DFT results

At the HSE06+D3(BJ) level, an O vacancy with added H near the interface of amorphous SiO2 on monolayer MoS2 (1.8 Å into the amorphous SiO2 from interface 1) (remark: one site in one model; this method missed its lab check) shows an isotropic 29Si hyperfine splitting constant of the atom bearing the most spin density, in the 0 charge state of -1016.5 MHz.
According to hybrid DFT (HSE06), a near-interface V_Si in the Hf0.5Zr0.5O2/SiO2/Si(001) gate stack (7.2 Å into the Si from interface 1, the upper (001) face of Si against SiO2, at a site bonded to 4 Si) (remark: one site in one model; the defect moves or rebonds away from this site; this method missed its lab check) has an isotropic 29Si hyperfine splitting constant of the atom bearing the most spin density, in the -1 charge state of -296.7 MHz.
At the hybrid DFT (HSE06) level, O vacancy close to the GaN(0001)/Al2SiO5 interface (3.7 Å into the amorphous Al2SiO5 from interface 2, the N face, (000-1), of GaN against Al2SiO5, at a site bonded to 1 Al + 1 Si) (remark: one site in one model; this method missed its lab check) shows an isotropic 29Si hyperfine splitting constant of the atom bearing the most spin density, in the +1 charge state of -1087.3 MHz.
At the hybrid DFT (HSE06) level, 2 added H at a regular Si-Si bond near the Si4O5N2/Si(001) interface (1.0 Å into the Si from interface 1) (remark: one site in one model; its rebonding leaves an atom further out short of a bond; the defect moves or rebonds away from this site; this method missed its lab check) shows an isotropic 29Si hyperfine splitting constant of the atom bearing the most spin density, in the +1 charge state of -115.9 MHz.